Computed values

DFT-PBEsol predicts that B2 cobalt monosilicide (remark: doubtful: the cell is unstable against strain in DFT) has a c11 of 196.8 GPa, a c12 of 243.7 GPa and a c44 of 80.13 GPa.
When InSb (F-43m) is measured, the C11 is 67.2 GPa (zincblende, 298 K), the C12 is 36.45 GPa (zincblende) and the C44 is 30.2 GPa (cubic ZnS structure). CHGNet 0.3.0 (machine-learned potential) predicts that InSb (indium antimonide) has a c11 of 38.84 GPa, a c12 of 39.44 GPa and a c44 of -0.41 GPa.
PET-OMat-S (machine-learned potential) gives titanium bismuth ruthenium oxide (TiBiRu2O6) (space group R3, #146) a c11 of 213.7 GPa, a c12 of 173.3 GPa, a c13 of 173.4 GPa, a c33 of 226.0 GPa and a c44 of 49.77 GPa.
DFT-PBE predicts that SrGeN2 (space group P4/nmm, #129) has a c11 of 151.6 GPa, a c12 of 159.4 GPa, a c13 of 54.27 GPa, a c33 of 186.0 GPa and a c44 of 54.13 GPa.
DFT-PBEsol gives HfSiC2 (space group R3m) (remark: doubtful: the cell is unstable against strain in DFT) a c11 of 295.0 GPa, a c12 of 97.25 GPa, a c13 of 99.33 GPa, a c33 of 373.9 GPa and a c44 of -10.81 GPa.
PET-OMat-S (machine-learned potential) gives intermetallic Co3Au3Sn2 (space group R3m, #160) a c11 of 118.2 GPa, a c12 of 104.9 GPa, a c13 of 81.49 GPa, a c33 of 104.7 GPa and a c44 of 19.88 GPa.
DFT-PBE predicts that ordered PbSe0.5Te0.5 (space group P-4m2, #115) has a c11 of 22.88 GPa, a c12 of 33.07 GPa, a c13 of 26.10 GPa, a c33 of 29.30 GPa and a c44 of -5.81 GPa.
MACE-MPA-0 (machine-learned potential) gives LaScO3 (lanthanum scandate) (space group P3m1, #156) (remark: doubtful: the cell is unstable against strain in DFT) a c11 of 152.1 GPa, a c12 of 132.6 GPa, a c13 of 61.82 GPa, a c33 of 117.1 GPa and a c44 of 45.22 GPa.